Simulation summary

Formula, Space group, Case, Method, Remark, Distance from Fe to N (the 2nd to 3rd nearest N) [Å], Stretching force constant between Fe and N (the 2nd to 3rd nearest N) [eV/Å²], Distance from Fe to N (the 4th nearest N) [Å], Stretching force constant between Fe and N (the 4th nearest N) [eV/Å²]
BN, F-43m, "interstitial Fe, charge -1, 1 unpaired electron", DFT-HSE06, "from a small supercell, whose images affect the defect strongly", 1.85, 19.5, 1.92, 15.4